We ran r2SCAN on FeAl (iron monoaluminide) (Imma) and found that its net magnetic moment μ is 0.00 μ_B/atom.